- a-InGaO (In:Ga = 2:1), In atom (bonded to 7 O at 2.12 to 2.52 Å), quenched structure 4, no defects: r²SCAN with semicore states (remark: such values missed their lab check, which had only other elements; a learned potential made the glass) ¹¹⁵In quadrupolar coupling constant C_Q 306 MHz
- CHC(O)CHCO* on Rh(100): rev-vdW-DF2 shortest interfacial C–Rh bond, adsorbate C to surface Rh 1.98 Å, shortest interfacial O–Rh bond, adsorbate O to surface Rh 2.12 Å, r_max(C–H), adsorbate-internal bonds 1.10 Å, max. C-C bond length (adsorbate) 1.49 Å, r_max(C–O), adsorbate-internal bonds 1.32 Å
- isolated Au adatom on Ta(110) under 3% biaxial compressive strain: PBEsol (remark: not checked against measurements) lowest hopping diffusion barrier 0.407 eV
- substitutional W (Ni site) at the (011) twin boundary of NiSi in the MnP structure, number of solute atoms per unit GB area = 1.51 nm⁻²: LAK + Landauer transport (remark: the same calculation in r2SCAN missed its lab check on pure metals' clean boundaries; may not be converged) excess specific resistance relative to the clean boundary 0.13 fΩ m², area-specific resistance 2.02 fΩ m², average reflection probability R 53.0 %, Landauer G/A 0.2630 ×10¹⁵ S/m²
- gaseous ZnEt(CF3), name: ethyl(trifluoromethyl)zinc: binary-encounter-Bethe (BEB) theory on G0W0 levels//ωB97X-D3(BJ) (remark: not checked against measurements) 12 eV total electron ionisation (EI) cross-section 0.210 Å², 15 eV total electron ionisation (EI) cross-section 0.980 Å², 20 eV total electron ionisation (EI) cross-section 3.38 Å², 30 eV total electron ionisation (EI) cross-section 7.69 Å², 50 eV total electron ionisation (EI) cross-section 11.9 Å², 70 eV total electron ionisation (EI) cross-section 13.4 Å²
- rupture of the Si–Cl bond of the post-halogen-etch silicon model cluster Si(SiH3)3–Cl by H3PO4(aq), with 3 extra explicit water molecules and 1 M etchant, via an associative route: PBE0-D3(BJ)/SMD//B3LYP-D4 (remark: this method missed its lab check; rough, as its top isn't a saddle) activation free energy at 25 °C (largest rise from the reactants or any earlier minimum) 49.1 kJ mol⁻¹, per-bond log10 TST rate (rate in s⁻¹) for 1 M etchant at T = 25 °C 4.2
- second transition state in the aqueous cleavage of the Si-O bond of SiF3-OGa(OH)2(H2O) (a cluster model of a silicate of Ga) by water (helped by H3PO4), 3 further explicit waters, etchant at 1 mol/L, associative path; at this point: 2 H transfers: ωB97M-V/SMD//B3LYP-D4 WBI(Si–O_leaving) 0.65, intrinsic atomic orbital partial charge on the central silicon atom 2.01 e, IAO-derived partial atomic charge on the O being displaced -0.93 e
- 4H-SiC [P63mc], As on Si's site next to P on C's site, on the hexagonal site of C and the quasi-cubic site of Si, net spin 0 μB at charge +2 and 1 μB at charge +1, in a metastable form at charge +2: HISS (remark: the same atoms are lower as another defect; one charge is never the lowest (negative U); the pair isn't bound at some charges) configuration coordinate displacement ΔQ for the +2/+1 transition 2.27 amu^½ Å, largest atom displacement on changing charge state, +2/+1 0.24 Å